When a (001)-oriented surface of Pt-Sn compound Pt3Sn4 (C2/m) (16.2 Å slab) is calculated with DFT-PBEsol, the surface energy σ is 0.9 J/m².
When a (10-10)-oriented surface of Ti-In compound Ti5In (P-62m) (17.5 Å slab) is calculated with DFT-PBEsol, the surface energy σ is 2.3 J/m².